First-principles data

According to DD-r2SCAN, Zn on Y's site in cubic Y2O3 (Ia-3) (on the Y site with 6 O neighbours at a mean 2.28 Å, net spin 1 μB at charge -2 and 0 μB at charge -3) (remark: it has rearranged away from the named sites; one charge is never the lowest (negative U); the host also self-traps holes; such values missed their lab check) has a photoluminescence linewidth at 0 K for recombination of a valence-band hole with the defect in charge state -3 of 0.52 eV.

At the r²SCAN level, an O atom (bonded to 2 In and 2 Zn; 3.21 Å from the defect) at an O vacancy (charge 0; the missing O was bonded to 3 In and 1 Zn; nearest metals Zn at 1.6 Å, In at 2.1 Å, In at 2.3 Å, In at 2.8 Å and In at 2.9 Å) in non-crystalline In–Ga–Zn oxide with [In]:[Ga]:[Zn] = 5:1:6 (remark: not checked against measurements; a learned potential made the glass; with the core hole its sign may differ) shows an initial-state O 1s core-level binding energy shift relative to the O average in the defect-free film of -0.12 eV and an initial-state ΔBE(O 1s) vs. the same atom without the defect of -0.25 eV.